Calculated properties

cubic ZnS (F-43m) with Cl/(Cl+S) = 6.25% (1.6×10²¹ cm⁻³), periodic array of neutral dopants, at the undoped r2SCAN lattice, no spin-orbit coupling
functional: TASK on r2SCAN geometries
remark: not checked against measurements; the sampled k-points may miss some valleys
penetration of the Fermi level into the conduction band: 0.941 eV